second intermediate in the aqueous cleavage of the Si-O bond of Si(OH)3-OSiH3 (a cluster model of SiO2) by water (helped by HF), 3 further explicit waters, etchant at 1 mol/L, associative path; at this point: adduct
functional: B3LYP-D4/C-PCM
Si-O distance (bond to the leaving group): 1.754 Å

third transition state in the aqueous cleavage of the Si-O bond of Si-OH at a corner of the cage Si4O6, whose other corners bear H (a cluster model of SiO2) by F⁻, 3 further explicit waters, etchant at 1 mol/L, associative path; at this point: 3 H transfers
functional: B3LYP-D4/C-PCM
Si-O distance (bond to the leaving group): 1.810 Å
magnitude of the imaginary frequency: 822 cm-1

intermediate in the aqueous cleavage of the Si-O bond of Si(CH2Cl)(OH)2-OSiH3 (a cluster model of a low-k film or a silane's monolayer) by water (helped by H3PO4), 3 further explicit waters, etchant at 1 mol/L, associative path; at this point: adduct
functional: B3LYP-D4/C-PCM
Si-O distance (bond to the leaving group): 1.766 Å

the first transition state in the aqueous cleavage of the Si-O bond of Si(OH)2-O in the ring Si(OH)2O(SiH2O)2 (a cluster model of strained SiO2) by HF2⁻, 3 further explicit waters, etchant at 1 mol/L, associative path; at this point: Si-F forms
functional: B3LYP-D4/C-PCM
Si-O distance (bond to the leaving group): 1.684 Å
magnitude of the imaginary frequency: 147 cm-1
Si-F distance (forming bond): 2.182 Å
angle between the forming bond and the bond to the leaving group: 177 degrees

the first transition state in the aqueous cleavage of the Si-O bond of Si(OSiH3)F2-OSiH3 (a cluster model of SiO2) by water (helped by NH3), 3 further explicit waters, etchant at 1 mol/L, associative path; at this point: Si-O forms and H transfer
functional: B3LYP-D4/C-PCM
Si-O distance (bond to the leaving group): 1.608 Å
magnitude of the imaginary frequency: 171 cm-1
Si-O distance (forming bond): 2.315 Å
angle between the forming bond and the bond to the leaving group: 83 degrees

first transition state in the aqueous cleavage of the Si-O bond of SiF-O at a corner of the cage Si4O6, whose other corners bear H (a cluster model of SiO2) by HF with H3O⁺, 3 further explicit waters, etchant at 1 mol/L, its parts already together, associative path; at this point: Si-F forms and H transfer
functional: B3LYP-D4/C-PCM
Si-O distance (bond to the leaving group): 1.648 Å
magnitude of the imaginary frequency: 161 cm-1
Si-F distance (forming bond): 2.348 Å
angle between the forming bond and the bond to the leaving group: 80 degrees

third transition state in the aqueous cleavage of the Si-O bond of Si(OH)2F-OSiH3 (a cluster model of SiO2) by two HF, 3 further explicit waters, etchant at 1 mol/L, its parts already together, associative path; at this point: Si-O breaks and H transfer
functional: B3LYP-D4/C-PCM
Si-O distance (bond to the leaving group): 2.244 Å
magnitude of the imaginary frequency: 149 cm-1

fourth transition state in the aqueous cleavage of the Si-O bond of SiF3-OB(OH)3⁻ (a cluster model of borosilicate glass) by HF with H3O⁺, 3 further explicit waters, etchant at 1 mol/L, its parts already together, associative path; at this point: H transfer
functional: B3LYP-D4/C-PCM
Si-O distance (bond to the leaving group): 1.894 Å
magnitude of the imaginary frequency: 566 cm-1